Simulation summary

AsInNi2 (No. 57) | DFT-r2SCAN | absorption of a small sphere in water (400 to 700 nm) 18 μm²/μm³ | absorption of a small sphere in water (700 to 1350 nm) 5.5 μm²/μm³
Ag6ZnAl5 (C2/m) | DFT-r2SCAN | absorption of a small sphere in water (400 to 700 nm) 11 μm²/μm³ | absorption of a small sphere in water (700 to 1350 nm) 3.1 μm²/μm³
Ga2PtTi2 (No. 127) | DFT-r2SCAN | absorption of a small sphere in water (400 to 700 nm) 12 μm²/μm³ | absorption of a small sphere in water (700 to 1350 nm) 4.4 μm²/μm³
Ag2Al3Y2 (No. 12) | DFT-r2SCAN | absorption of a small sphere in water (400 to 700 nm) 18 μm²/μm³ | absorption of a small sphere in water (700 to 1350 nm) 5.9 μm²/μm³
Fe5W (No. 123) | DFT-r2SCAN | absorption of a small sphere in water (400 to 700 nm) 12 μm²/μm³ | absorption of a small sphere in water (700 to 1350 nm) 4.4 μm²/μm³
AlPd8Te2 (No. 12) | DFT-r2SCAN | absorption of a small sphere in water (400 to 700 nm) 20 μm²/μm³ | absorption of a small sphere in water (700 to 1350 nm) 5.5 μm²/μm³
BiC2SnTi4 (No. 187) | DFT-r2SCAN | absorption of a small sphere in water (400 to 700 nm) 15 μm²/μm³ | absorption of a small sphere in water (700 to 1350 nm) 6.0 μm²/μm³
AgAlCa2 (No. 123) | DFT-r2SCAN | absorption of a small sphere in water (400 to 700 nm) 32 μm²/μm³ | absorption of a small sphere in water (700 to 1350 nm) 6.3 μm²/μm³
La5NiSn2 (No. 55) | DFT-r2SCAN | absorption of a small sphere in water (400 to 700 nm) 18 μm²/μm³ | absorption of a small sphere in water (700 to 1350 nm) 5.7 μm²/μm³
trinickel boride (No. 82) | DFT-r2SCAN | absorption of a small sphere in water (400 to 700 nm) 20 μm²/μm³ | absorption of a small sphere in water (700 to 1350 nm) 3.9 μm²/μm³
Au2InMg (No. 6) | DFT-r2SCAN | absorption of a small sphere in water (400 to 700 nm) 14 μm²/μm³ | absorption of a small sphere in water (700 to 1350 nm) 2.7 μm²/μm³
AuCuPd3 (No. 15) | DFT-r2SCAN | absorption of a small sphere in water (400 to 700 nm) 19 μm²/μm³ | absorption of a small sphere in water (700 to 1350 nm) 3.8 μm²/μm³
Pd6PtW (No. 38) | DFT-r2SCAN | absorption of a small sphere in water (400 to 700 nm) 11 μm²/μm³ | absorption of a small sphere in water (700 to 1350 nm) 3.4 μm²/μm³
Ir3Sb4Sr2 (No. 69) | DFT-r2SCAN | absorption of a small sphere in water (400 to 700 nm) 11 μm²/μm³ | absorption of a small sphere in water (700 to 1350 nm) 3.9 μm²/μm³
CrPd3Ti4 (No. 123) | DFT-r2SCAN | absorption of a small sphere in water (400 to 700 nm) 15 μm²/μm³ | absorption of a small sphere in water (700 to 1350 nm) 5.2 μm²/μm³
MgScTl2 (No. 123) | DFT-r2SCAN | absorption of a small sphere in water (400 to 700 nm) 16 μm²/μm³ | absorption of a small sphere in water (700 to 1350 nm) 3.2 μm²/μm³